Simulation summary

compound	system	functional	remark	core-level Co 2p3/2 binding energy (from the Fermi level, calibrated to one measured line) [eV]
bare Co(0001) slab	surface Co atom (bonded to 9 Co, and to 2 C of the adsorbate; 0.2 Å above the adsorbate-free surface's top heavy atom) beside the adsorbed product of the step ZnEt* → Zn* + Et* (earlier: ZnEt2 dissociates at its bond to Et), adsorbate coverage of 1.19 per nm²	RPBE ΔSCF on r²SCAN+rVV10 geometries	its lab check passed, but had no case like this; its calibration, in a metal, may not carry over; the product may have lower forms; about the mean of a spin-split line	778.15